* cubic GeNi6Pr12 (Im-3): DFT-r2SCAN calculated density 6.90 g cm⁻³, formation energy ΔE_cp relative to the most competing phases 28 meV/atom, DOS at E_F 1.00 per eV per atom
* cubic CdO (cadmium oxide) (Pm-3m): DFT-r2SCAN calculated density 8.83 g cm⁻³, formation energy ΔE_cp relative to the most competing phases 422 meV/atom, DOS at E_F 0.06 per eV per atom; vs experiment: CdO (halite structure, Fm-3m): density 8.24 g/cm³ (calculated from X-ray cell)
* orthorhombic GeNV3 (Cmcm): DFT-PBEsol calculated density 6.90 g cm⁻³, formation energy ΔE_cp relative to the most competing phases 6 meV/atom, DOS at E_F 0.80 per eV per atom
* tetragonal S4V5 (I4/m): DFT-PBEsol calculated density 5.21 g cm⁻³, formation energy ΔE_cp relative to the most competing phases -60 meV/atom, DOS at E_F 0.60 per eV per atom
* orthorhombic Fe6Ga6Hf (Immm): DFT-r2SCAN calculated density 8.60 g cm⁻³, formation energy ΔE_cp relative to the most competing phases -34 meV/atom, atomization energy per atom 4.20 eV/atom, DOS at E_F 0.37 per eV per atom
* tetragonal Al8LuMn4 (I4/mmm): DFT-r2SCAN calculated density 5.13 g cm⁻³, formation energy ΔE_cp relative to the most competing phases -8 meV/atom, atomization energy per atom 3.90 eV/atom, DOS at E_F 0.27 per eV per atom
* monoclinic Co2Pr4Sn5 (C2/m): DFT-r2SCAN calculated density 7.48 g cm⁻³, formation energy ΔE_cp relative to the most competing phases 56 meV/atom, DOS at E_F 0.45 per eV per atom
* tetragonal B2Nb2Ta (P4/mbm): DFT-r2SCAN calculated density 10.18 g cm⁻³, formation energy ΔE_cp relative to the most competing phases -5 meV/atom, atomization energy per atom 7.34 eV/atom, DOS at E_F 0.26 per eV per atom
* tetragonal Ag2CuTaTe4 (P-42m): r2SCAN+rVV10 calculated density 6.79 g cm⁻³, formation energy ΔE_cp relative to the most competing phases -4 meV/atom, atomization energy per atom 3.85 eV/atom
* Cu2ZnSiSe2S2 (C2): DFT-r2SCAN calculated density 4.72 g cm⁻³, formation energy ΔE_cp relative to the most competing phases 9 meV/atom, atomization energy per atom 3.69 eV/atom
* hexagonal BaInSn (P-6m2): DFT-r2SCAN calculated density 5.79 g cm⁻³, formation energy ΔE_cp relative to the most competing phases 57 meV/atom, atomization energy per atom 3.21 eV/atom, DOS at E_F 0.49 per eV per atom
* Bi3ScS6 (P21/m): r2SCAN+rVV10 calculated density 6.23 g cm⁻³, formation energy ΔE_cp relative to the most competing phases 41 meV/atom, atomization energy per atom 3.88 eV/atom
* Mo2O3 (R-3c): r2SCAN+rVV10 calculated density 7.67 g cm⁻³, formation energy ΔE_cp relative to the most competing phases 13 meV/atom, atomization energy per atom 6.04 eV/atom, DOS at E_F 0.12 per eV per atom
* monoclinic B3F2LiNd6O13 (C2/c): DFT-r2SCAN calculated density 5.81 g cm⁻³, formation energy ΔE_cp relative to the most competing phases -8 meV/atom
* tetragonal RhZn4 (I4/m): DFT-r2SCAN calculated density 8.89 g cm⁻³, formation energy ΔE_cp relative to the most competing phases 40 meV/atom, atomization energy per atom 2.55 eV/atom, DOS at E_F 0.31 per eV per atom
* PrZnSbO (P4/nmm): DFT-r2SCAN calculated density 6.75 g cm⁻³, formation energy ΔE_cp relative to the most competing phases -56 meV/atom